Calculated properties

formula; case; method; remark; result
Ru(CH3)Cp(CO)2 adsorbed on Ru(0001); -; rev-vdW-DF2; -; "adsorption-induced change in zero-point energy -0.05 eV; adsorbate net charge from Bader charge analysis -0.86 e; adsorption-induced work function shift Δφ for a surface area of 1.59 nm² per adsorbate -0.79 eV; highest harmonic vibrational frequency of the adsorbate 3162 cm-1"
iPr-dad adsorbed on Co/Si-terminated CoSi(100); iPr-dad: 1,4-diisopropyl-1,4-diazabutadiene; rev-vdW-DF2; -; "adsorption-induced change in zero-point energy 0.02 eV; adsorbate net charge from Bader charge analysis -1.46 e; adsorption-induced work function shift Δφ for a surface area of 1.56 nm² per adsorbate -0.88 eV; highest harmonic vibrational frequency of the adsorbate 3023 cm-1"
Al(CH3CH(CH2)CH3)F2 adsorbate on NiAl(110) with mixed Al/Ni termination; -; rev-vdW-DF2; -; "adsorption-induced change in zero-point energy 0 eV; adsorbate net charge from Bader charge analysis -0.38 e; adsorption-induced work function shift Δφ for a surface area of 0.94 nm² per adsorbate -0.21 eV; highest harmonic vibrational frequency of the adsorbate 3001 cm-1"
c-C5H6/NiSi(111) (Ni/Si-terminated); -; rev-vdW-DF2; -; "adsorption-induced change in zero-point energy 0.05 eV; adsorbate net charge from Bader charge analysis -1.91 e; adsorption-induced work function shift Δφ for a surface area of 1.16 nm² per adsorbate -0.44 eV; highest harmonic vibrational frequency of the adsorbate 3019 cm-1"
SiI4 on Ni-terminated δ-Ni2Si(100), axes b < a < c; -; rev-vdW-DF2; some starts fell apart, so it may be short-lived; "adsorption-induced change in zero-point energy 0.01 eV; adsorbate net charge from Bader charge analysis 0.00 e; adsorption-induced work function shift Δφ for a surface area of 1.05 nm² per adsorbate -0.42 eV; highest harmonic vibrational frequency of the adsorbate 374 cm-1"
AlHBr2 on Mo(110); -; rev-vdW-DF2; some starts fell apart, so it may be short-lived; "adsorption-induced change in zero-point energy 0.02 eV; adsorbate net charge from Bader charge analysis -0.32 e; adsorption-induced work function shift Δφ for a surface area of 1.12 nm² per adsorbate -0.02 eV; highest harmonic vibrational frequency of the adsorbate 1431 cm-1"
AlF adspecies on the Al termination of Al3Ta(110); -; rev-vdW-DF2; -; "adsorption-induced change in zero-point energy 0.03 eV; adsorbate net charge from Bader charge analysis -0.15 e; adsorption-induced work function shift Δφ for a surface area of 1.4 nm² per adsorbate 0.59 eV; highest harmonic vibrational frequency of the adsorbate 756 cm-1"
Rh(CH2CHCH2)3 adsorbed on Al/Rh-terminated RhAl(110); -; rev-vdW-DF2; -; "adsorption-induced change in zero-point energy -0.02 eV; adsorbate net charge from Bader charge analysis -0.02 e; adsorption-induced work function shift Δφ for a surface area of 1.77 nm² per adsorbate -0.81 eV; highest harmonic vibrational frequency of the adsorbate 3117 cm-1"
CH2NH adsorbate on the silicon-terminated (112) face of tetragonal-phase WSi2; -; rev-vdW-DF2; -; "adsorption-induced change in zero-point energy 0.07 eV; adsorbate net charge from Bader charge analysis -1.31 e; adsorption-induced work function shift Δφ for a surface area of 1.24 nm² per adsorbate -0.32 eV; highest harmonic vibrational frequency of the adsorbate 3380 cm-1"
EtCpH adsorbed on the Ir(111) surface; EtCpH: 1-ethylcyclopentadiene; rev-vdW-DF2; -; "adsorption-induced change in zero-point energy 0.01 eV; adsorbate net charge from Bader charge analysis -0.12 e; adsorption-induced work function shift Δφ for a surface area of 1.03 nm² per adsorbate -1.07 eV; highest harmonic vibrational frequency of the adsorbate 3074 cm-1"
CH3CH(CH3)NCH2 on Ni(111); -; rev-vdW-DF2; -; "adsorption-induced change in zero-point energy 0 eV; adsorbate net charge from Bader charge analysis -0.39 e; adsorption-induced work function shift Δφ for a surface area of 0.85 nm² per adsorbate -0.91 eV; highest harmonic vibrational frequency of the adsorbate 3015 cm-1"
Al(CH2CHCH2)I2 adsorbate on the Al/Ir-terminated IrAl(110) facet; -; rev-vdW-DF2; -; "adsorption-induced change in zero-point energy 0.02 eV; adsorbate net charge from Bader charge analysis 0.38 e; adsorption-induced work function shift Δφ for a surface area of 1.02 nm² per adsorbate -0.80 eV; highest harmonic vibrational frequency of the adsorbate 3039 cm-1"
Al(CH3CH(CH2)CH3)2F adsorbed on the Al-terminated Al3Ti(110) surface; -; rev-vdW-DF2; some starts fell apart, so it may be short-lived; "adsorption-induced change in zero-point energy -0.02 eV; adsorbate net charge from Bader charge analysis -0.97 e; adsorption-induced work function shift Δφ for a surface area of 1.87 nm² per adsorbate -0.11 eV; highest harmonic vibrational frequency of the adsorbate 3026 cm-1"
SiF3N(CH3)2 adsorbed on Si-terminated hexagonal MoSi2(10-11); -; rev-vdW-DF2; -; "adsorption-induced change in zero-point energy 0.02 eV; adsorbate net charge from Bader charge analysis -0.04 e; adsorption-induced work function shift Δφ for a surface area of 1.07 nm² per adsorbate -0.18 eV; highest harmonic vibrational frequency of the adsorbate 3015 cm-1"
c-CH2CH2CH2CH2CH2CH2 on TiN(100) with mixed N/Ti termination; -; rev-vdW-DF2; -; "adsorption-induced change in zero-point energy -0.01 eV; adsorbate net charge from Bader charge analysis -0.05 e; adsorption-induced work function shift Δφ for a surface area of 1.07 nm² per adsorbate -0.24 eV; highest harmonic vibrational frequency of the adsorbate 2965 cm-1"
SiCl3N(CH3)2 adsorbed on the ScSi (010) face terminated by scandium and silicon (c axis shortest, b axis longest); -; rev-vdW-DF2; some starts fell apart, so it may be short-lived; "adsorption-induced change in zero-point energy -0.02 eV; adsorbate net charge from Bader charge analysis -0.35 e; adsorption-induced work function shift Δφ for a surface area of 1.16 nm² per adsorbate -0.14 eV; highest harmonic vibrational frequency of the adsorbate 2987 cm-1"
WF4 on W(110); -; rev-vdW-DF2; -; "adsorption-induced change in zero-point energy 0.01 eV; adsorbate net charge from Bader charge analysis -1.05 e; adsorption-induced work function shift Δφ for a surface area of 1.14 nm² per adsorbate 0.10 eV; highest harmonic vibrational frequency of the adsorbate 632 cm-1"
SiClI3 adspecies on the Si termination of NiSi2(111); -; rev-vdW-DF2; -; "adsorption-induced change in zero-point energy 0.01 eV; adsorbate net charge from Bader charge analysis -0.02 e; adsorption-induced work function shift Δφ for a surface area of 1.15 nm² per adsorbate -0.01 eV; highest harmonic vibrational frequency of the adsorbate 536 cm-1"
AlHCl2 on Rh(111); -; rev-vdW-DF2; -; "adsorption-induced change in zero-point energy 0.01 eV; adsorbate net charge from Bader charge analysis 0.52 e; adsorption-induced work function shift Δφ for a surface area of 1.01 nm² per adsorbate 0.36 eV; highest harmonic vibrational frequency of the adsorbate 1830 cm-1"
cyclo[CH2CH2CH2CH2CH2] adsorbed on N-terminated ε-TaN(10-11); -; rev-vdW-DF2; -; "adsorption-induced change in zero-point energy 0 eV; adsorbate net charge from Bader charge analysis -0.04 e; adsorption-induced work function shift Δφ for a surface area of 1.12 nm² per adsorbate -0.53 eV; highest harmonic vibrational frequency of the adsorbate 3008 cm-1"
PF3 adspecies on the Al termination of RuAl(100); -; rev-vdW-DF2; "an adsorbate has partly split; some starts fell apart, so it may be short-lived"; "adsorption-induced change in zero-point energy -0.03 eV; adsorbate net charge from Bader charge analysis -1.85 e; adsorption-induced work function shift Δφ for a surface area of 1.07 nm² per adsorbate 1.04 eV; highest harmonic vibrational frequency of the adsorbate 690 cm-1"
SiBrCl3 adsorbed on Si-terminated ZrSi2(021) (axes c < a < b); -; rev-vdW-DF2; -; "adsorption-induced change in zero-point energy 0.02 eV; adsorbate net charge from Bader charge analysis -0.06 e; adsorption-induced work function shift Δφ for a surface area of 0.92 nm² per adsorbate -0.14 eV; highest harmonic vibrational frequency of the adsorbate 586 cm-1"
AlClI2 adsorbed on Al/Sc-terminated Al3Sc(111); -; rev-vdW-DF2; -; "adsorption-induced change in zero-point energy 0 eV; adsorbate net charge from Bader charge analysis -0.93 e; adsorption-induced work function shift Δφ for a surface area of 1.16 nm² per adsorbate 0.23 eV; highest harmonic vibrational frequency of the adsorbate 404 cm-1"
cyclo[CH(SiH3)CHCHCHCH]/PtSi(011), Si-terminated (axes b < a < c); -; rev-vdW-DF2; -; "adsorption-induced change in zero-point energy 0.04 eV; adsorbate net charge from Bader charge analysis -1.04 e; adsorption-induced work function shift Δφ for a surface area of 1.58 nm² per adsorbate -0.35 eV; highest harmonic vibrational frequency of the adsorbate 3111 cm-1"